{"formula": "SrCaSi", "sg": "Pnma", "case": "(010) surface, 9.8 Å film", "xc": "PBEsol", "electron affinity χ [eV]": 2.58}
{"formula": "alpha-zirconium", "sg": "P6₃/mmc", "case": "neutral nitrogen at an interstitial site (Nᵢ), 36-atom supercell, referenced to the pure elements", "xc": "PET-MAD-S 1.6 (machine-learned potential)", "E_form [eV]": -4.15}
{"formula": "ZrTiO4", "sg": "Pmc21", "xc": "PBEsol", "a-axis length [Å]": 3.854, "unit cell dimension b [Å]": 9.348, "cell length c [Å]": 6.127}
{"formula": "SiP", "case": "Se substituting for P (site 3 of 3) in a sheet, 1 in 18", "xc": "PET-OMAD-S (machine-learned potential)", "substitution energy E_sub [eV]": 0.26}
{"formula": "Bi₃SbSe₃Te₃", "case": "free-standing 2D crystal", "xc": "HSE06", "theoretical largest spacing between adjacent energy levels near the Fermi level [eV]": 1.231, "theoretical E_LUMO − E_HOMO [eV]": 1.231}
{"formula": "ferruccite (sodium borofluoride)", "sg": "Cmcm", "case": "(001) face, d_slab = 13.7 Å", "xc": "HSE06@PBE", "theoretical minimum direct energy gap [eV]": 10.34}
{"formula": "RuAl2", "sg": "Fddd", "case": "neutral Al-on-Ru antisite, 24-atom cell, Ru-rich", "xc": "SCAN", "remark": "doubtful: it includes the strain energy of another functional's geometry", "E_form [eV]": 5.57}
{"formula": "niobium diphosphide", "sg": "C2/m", "case": "(100) face, d_slab = 7.7 Å", "xc": "LDA", "work function Φ [eV]": 4.08}
{"formula": "elemental ruthenium", "sg": "Cmcm", "measured": "Ru (hexagonal close packed, P63/mmc): density 12.2 g/cm³", "xc": "PBEsol", "a-axis length [Å]": 2.691, "unit cell dimension b [Å]": 4.661, "cell length c [Å]": 4.246, "volumetric mass density [g cm⁻³]": 12.61, "mean nearest-neighbour (NN) spacing [Å]": 2.630, "average distance from Ru to its 12 nearest neighbors [Å]": 2.661}
{"formula": "Al₆NbTa", "sg": "C2/m", "case": "germanium-on-aluminum substitution (GeAl) (next to 8 Al, 2 Nb and 2 Ta), 5.56% Ge doping", "xc": "PBE", "density of electronic states g(E) within roughly 0.4 eV on either side of the Fermi level [states/eV per atom]": 0.226}
{"formula": "HfSiO4", "sg": "I41/amd", "case": "(110) surface, 7.0 Å film", "xc": "PBE0@PBE", "theoretical minimum direct energy gap [eV]": 6.738}
{"formula": "C₆MoSi₂Ti₃", "sg": "C2", "case": "(100) face, d_slab = 9.7 Å", "xc": "r²SCAN+D3(BJ)", "density of electronic states g(E) within roughly 0.2 eV on either side of the Fermi level [states/eV per atom]": 0.228}
{"formula": "Ba₂O₆ScTa", "sg": "P4/mmm", "case": "neutral barium-site vacancy (VBa), 30 atoms per supercell", "xc": "PBEsol", "mean radial displacement of the defect's first coordination shell (positive outward) [Å]": 0.076, "largest displacement of a host atom [Å]": 0.122}
{"formula": "B2 potassium bromide", "case": "tellurium-on-bromine substitution (TeBr), 1 of 16 replaced", "xc": "PBEsol+D3(BJ)", "remark": "doubtful: it includes the strain energy of another functional's geometry", "substitution energy E_sub [eV]": 3.75}
{"formula": "CoLiSc₂", "sg": "Fm3̄m", "case": "neutral lithium antisite on the scandium site (LiSc), 32 atoms per supercell", "xc": "PBEsol", "density of electronic states g(E) within roughly 0.4 eV on either side of the Fermi level [states/eV per atom]": 0.687}
{"formula": "Si₃Sn", "sg": "P3m1", "case": "(112̄0) face, 4.1 Å thick hydrogen-passivated film", "xc": "PBE", "electron affinity χ [eV]": 2.86}